Computed values

Within PBEsol+DMFT, tetragonal FeCoSn4 (space group I422) is found to have a largest lasting moment of a d shell in the paramagnet of 1.436 μB and a largest instantaneous moment of a d shell of 2.127 μB. Within PBEsol, the beta1-trinickel silicide (311) surface (5.2 Å film) is found to have a surface energy of 2.64 J/m².